Q: What does DFT (r2SCAN) give for Ca8PN4 (F-43m)?
A: The first-neighbor distance r(Ca–N) is 2.44 Å and the first-neighbor distance r(Ca–P) is 2.65 Å.

Q: What does r2SCAN with HSE06 band edges give for a Cd_i center in TlCd(NO2)3 (R3) (in equilibrium with the phases into which the crystal would decompose) (remark: further charges may be stable)?
A: The formation energy at the VBM for charge state +2 is -0.17 eV.